According to transition-state theory on ωB97M(2)//PBE0-D3(BJ), the gas-phase reaction Zn(NMe2)2 → ZnH(NMe2) + MeN=CH2 (remark: not checked against measurements) has a log10 of the high-pressure rate constant in s⁻¹ (200 °C) of -6.4, a log10 of the high-pressure rate constant in s⁻¹ (300 °C) of -2.8 and a log10 of the high-pressure rate constant in s⁻¹ (400 °C) of -0.3.